Calculated properties

| Compound | Symmetry | Case | Theory | Remark | Result |
|---|---|---|---|---|---|
| BSe3Te4Y8 | No. 166 | substitutional iodine impurity at the tellurium site (site 1 of 2), 1 in 8 | r2SCAN | - | energy of substitution 0.56 eV |
| Pt7PdGe3Si5 | Pm | neutral Pt vacancy (next to 1 Ge, 4 Pt and 5 Si), 32-atom cell | r2SCAN | - | DOS near E_F (about ±0.4 eV) 0.252 states/eV per atom |
| CdLu4Pt | No. 216 | neutral cadmium self-interstitial, 24-atom cell, from the pure elements | r2SCAN | - | ΔE_f 1.44 eV |
| CrNi2 | I4/mmm | (001) surface, 5.3 Å film | PBEsol | - | surface energy 2.57 J m⁻² |
| AuSeTl | No. 12 | substitutional antimony impurity at the selenium site, 1 in 12 | r2SCAN | - | energy of substitution 1.37 eV |
| Au6CuV | No. 47 | neutral antisite vanadium on the copper sublattice, 32-atom cell | N12 | - | DOS near E_F (about ±0.4 eV) 0.849 states/eV per atom; spin polarisation in the vicinity of the Fermi level 8.87 %; total spin moment per cell 3.248 μB; maximum site-projected spin moment 2.367 μB |
| Ga2Pd2PtRh | - | (110)-oriented film, about 7 Å thick (on the ordered crystal's own axes), with In for the outermost Ga | PBEsol | - | average nearest-neighbour interatomic distance 2.522 Å; distance between the outermost atomic planes 6.540 Å; nearest-neighbour distance from a substitution site to the rest of the slab 2.665 Å |
| FeIrSi2Y | No. 119 | substitutional manganese impurity at the iron site, 1 in 5 | PBEsol | - | DOS near E_F (about ±0.4 eV) 0.551 states/eV per atom; spin polarisation in the vicinity of the Fermi level -7.29 %; total spin moment per cell 1.962 μB; maximum site-projected spin moment 2.253 μB |
| Ni2Pd (10-10) surface | No. 164 | 9.0 Å film | PET-OMat-S (machine-learned potential) | - | surface energy 1.66 J m⁻² |
| AuMg3Zn8 | No. 160 | substitutional gallium impurity at the zinc site (site 2 of 4), 3.12% Ga | r²SCAN+SOC | - | DOS near E_F (about ±0.4 eV) 0.249 states/eV per atom |
| HfFeCo4 | F-43m | neutral H interstitial, 24-atom cell, from the pure elements | r²SCAN+rVV10 | - | ΔE_f 0.32 eV |
| Au3Bi2Sn2 (110) surface | No. 12 | 4.0 Å film | PBEsol | - | surface energy 0.54 J m⁻² |
| AuPt4Zn10 | No. 12 | neutral antisite gold on the platinum sublattice (site 2 of 2), 45-atom cell | r2SCAN | - | average nearest-neighbor outward relaxation at the defect site 0.072 Å; largest host-atom relaxation distance 0.091 Å |
| Al4N3P | P3m1 | - | PET-MAD-S 1.6 (machine-learned potential) | - | G_VRH 80.06 GPa; isotropic Young's modulus in the Voigt–Reuss–Hill (VRH) scheme 204.5 GPa; elastic stiffness constant C11 244.9 GPa; elastic stiffness constant C12 93.85 GPa; elastic stiffness constant C13 99.18 GPa; elastic stiffness constant C33 313.5 GPa |
| Mn3FeSi4 | R3 | - | rSCAN | - | DOS near E_F (about ±0.4 eV) 0.421 states/eV per atom; spin polarisation in the vicinity of the Fermi level -44.72 %; maximum site-projected spin moment 2.202 μB |
| BS5Y6 | No. 12 | - | HISS | - | calculated electronic band gap 0.00 eV |
| ZrSeTe | P63mc | - | r2SCAN | doubtful: it includes the strain energy of another functional's geometry | formation enthalpy -1.31 eV/atom |
| mitrofanovite Pt3Te4 | R-3m | Au substituting for Pt (next to 6 Te), 1 in 12 | r2SCAN | - | energy of substitution 1.44 eV |
| pyrite-type GeN2 | - | substitutional tantalum impurity at the germanium site, 1 in 8 | r2SCAN | - | cell parameter a 4.739 Å; ⟨d⟩ from the doped site to its 6 NNs 2.101 Å; volume change per atom 3.962 % |
| B2 Mo0.5W0.5 | No. 221 | - | SG4 | - | volume per atom 15.6 Å³/atom |
| Fe2O7P2 (010) surface | No. 14 | 4.9 Å film | r²SCAN+rVV10 | - | total magnetic moment per atom 0.73 μB/atom |
| Cu7Ni3 (010) surface | No. 12 | 5.3 Å film | LDA | - | vacuum work function 5.19 eV |
| BaMg2S3 | No. 71 | - | MN15 | - | calculated largest gap near E_F 4.198 eV; calculated HOMO-LUMO energy gap ΔE_HL 4.198 eV |
| ordered Cs0.5K0.5MgSb0.5As0.5 | No. 44 | - | HSE06 | - | directionally averaged hole effective mass (harmonic mean) 0.547 m_e; G_VRH 12.58 GPa; isotropic Young's modulus in the Voigt–Reuss–Hill (VRH) scheme 30.57 GPa; mixing enthalpy with respect to P4mm CsKMg2Sb2 and P4mm CsKMg2As2 8.321 meV atom⁻¹; Hill-averaged Poisson ratio 0.215; aggregate compressional wave velocity V_P 3.132 km/s |